r2SCAN gives the (11-20) face of Ga3P2As [P3m1] (7.8 Å thick layer) (remark: doubtful: it includes the strain energy of another functional's geometry) a surface energy per unit area of 0.81 J m⁻². vdW-DF-C09 predicts that the (001) face of ordered Hf0.2Zr0.8N [I4/m] (6.8 Å thick layer) (remark: doubtful: it includes the strain energy of another functional's geometry) has a surface energy per unit area of 1.96 J m⁻². PET-OMat-S (machine-learned potential) gives the (10-10) face of V2C (vanadium hemicarbide) [P-3m1] (12.4 Å thick layer) a surface energy per unit area of 3.16 J m⁻². PBEsol gives the (0001) face of hexagonal close-packed zirconium (15.5 Å thick layer) (remark: doubtful: it includes the strain energy of another functional's geometry) a surface energy per unit area of 1.75 J m⁻². Measurements on Zr (α (hcp), P63/mmc) find a mean surface energy of 1.9 J/m². PBEsol predicts that the (100) surface of Co2NiSi6 [Immm] (3.8 Å film) has a surface energy per unit area of 1.80 J m⁻². revPBE gives the (101) face of FeO (iron monoxide) [P4_2/mmc] (7.3 Å thick layer) (remark: not the ground state; doubtful: it includes the strain energy of another functional's geometry) a surface energy per unit area of 0.52 J m⁻². PBE predicts that the (100) face of ZrTa5C6 [C2/m] (14.4 Å thick layer) has a surface energy per unit area of 3.44 J m⁻². PBE gives the (11-20) face of ZrNbC2 [R-3m] (8.0 Å thick layer) (remark: doubtful: it includes the strain energy of another functional's geometry) a surface energy per unit area of 3.07 J m⁻².